## an interstitial N2 molecule in amorphous In-Ga-Zn oxide (In:Ga:Zn = 3:1:1), at a site beside a void where it rests at charge 0 as an N2 molecule, with N bonded to no metal, and N bonded to no metal, Fermi level at the conduction band minimum, against N2 gas
DD-PBE0 results
remark: a learned potential made the glass; not checked against measurements; without dispersion; one site in one model
formation energy in charge state 0: 1.07 eV